* Mg diffusion along the Σ3(111)[11̄0] symmetric tilt GB in bcc Mo: r²SCAN (remark: this method missed its lab check) Em(Mg_Mo–V_Mo) along [11̄0] 1.71 eV, Em(Mg_Mo–V_Mo) along [112̄] 1.71 eV, Em(Mg_i) along [11̄0], interstitial or interstitialcy 1.73 eV, Em(Mg_i) along [112̄], interstitial or interstitialcy 1.73 eV